Simulation summary

The (010) facet of strontium cerium oxide (Sr2CeO4) [Pbam] (terminated by O over Sr, from the bulk band edges) was studied in HSE06, where its electron affinity (EA) equals 0.81 eV.
The (10-11) facet of B6 O18 Sc1 Sr6 Y1 [R-3] (terminated by half a plane of ScO2 over O, from the bulk band edges) was studied in HSE06, where its electron affinity (EA) equals 1.19 eV.